formula & space group & method & σ_abs/V for a small spherical nanoparticle in water at λ = 400–700 nm [μm²/μm³] & σ_abs/V for a small spherical nanoparticle in water at λ = 700–1350 nm [μm²/μm³] \\
\hline
orthorhombic lanthanum palladium platinum germanide (La3Pd2Pt2Ge4) & Immm, #71 & DFT-r2SCAN & 18 & 8.6 \\
orthorhombic Y6GeS4 & Cmcm, #63 & DFT-r2SCAN & 32 & 7.9 \\
PtCu4Au5 & P4/mmm & DFT-r2SCAN & 26 & 3.1 \\
cubic intermetallic Sc4RhGa12 & Im-3m, #229 & DFT-r2SCAN & 13 & 3.9 \\
trigonal intermetallic Mg2PtAl6 & P-3m1, #164 & DFT-r2SCAN & 9.7 & 3.1 \\
hexagonal Zr4InC2As & P-6m2, #187 & DFT-r2SCAN & 15 & 6.0 \\
monoclinic lanthanum ruthenium gallium carbide (La2Ru2Ga2C) & C2/m, #12 & DFT-r2SCAN & 13 & 5.6 \\
MgPtIn2 & Cmcm & DFT-r2SCAN & 15 & 4.8 \\
cubic intermetallic ScMnFe4 & F-43m, #216 & DFT-r2SCAN & 16 & 5.2 \\
orthorhombic holmium platinum silicide (HoPt2Si) & Pnma, #62 & DFT-r2SCAN & 14 & 5.2 \\
Y2Zn3Al & Cm & DFT-r2SCAN & 19 & 5.9 \\
CaPtIn5 & P4/mmm & DFT-r2SCAN & 15 & 3.6 \\
La3Pd2Cu9 & Immm & DFT-r2SCAN & 19 & 5.5 \\
monoclinic intermetallic Sc2Pd2Al & C2/c, #15 & DFT-r2SCAN & 23 & 4.9 \\
monoclinic intermetallic Ni7Sn3 & C2/m, #12 & DFT-r2SCAN & 22 & 4.4 \\
tetragonal intermetallic SrScMgPt2 & I-4m2, #119 & DFT-r2SCAN & 20 & 7.7 \\
hexagonal gadolinium cobalt boride (GdCo3B2) & P6/mmm, #191 & DFT-r2SCAN & 15 & 4.7 \\
tetragonal intermetallic Ta2NbRh3 & P4/mmm, #123 & DFT-r2SCAN & 10 & 5.8 \\
monoclinic yttrium gold germanide (Y3Au2Ge4) & C2/m, #12 & DFT-r2SCAN & 15 & 5.8 \\
Zr4CoBi & P21/m & DFT-r2SCAN & 12 & 4.4 \\
orthorhombic intermetallic CaCuZn4 & Pmma, #51 & DFT-r2SCAN & 16 & 3.2 \\
BaAuZn2P & I4mm & DFT-r2SCAN & 12 & 10 \\
monoclinic intermetallic La2Zn2Ga & C2/m, #12 & DFT-r2SCAN & 17 & 5.0 \\
tetragonal calcium copper gallium silicide (Ca2Cu4GaSi3) & P-4m2, #115 & DFT-r2SCAN & 27 & 5.5 \\